Calculated properties

r2SCAN+rVV10 gives a Tl (10-10) contact to 1L phosphorene an unrelaxed separation energy per unit area of 0.484 J/m2, a monolayer–substrate separation of 2.946 angstrom, a WF of the contact of 3.674 eV and a vacuum level shift on adding the 2D layer of 0.677 eV.

r2SCAN+rVV10 predicts that a Cu3Au (111) contact to 1L SnSe2 has an unrelaxed separation energy per unit area of 1.342 J/m2, a monolayer–substrate separation of 2.213 angstrom, a WF of the contact of 5.176 eV and a vacuum level shift on adding the 2D layer of -0.195 eV.